DFT results

## ordered GaP₀.₂₅As₀.₂₅Sb₀.₅ (space group No. 8), +1.6% biaxial strain in the (001) plane
optB88-vdW results
V/N: 26.9 Å3/atom

## scotlandite (lead sulfite)
SevenNet-0 (machine-learned potential) results
formation energy: -1.34 eV per atom
experimental value: PbSO3 (phase not stated): formation enthalpy -669.9 kJ/mol (298 K)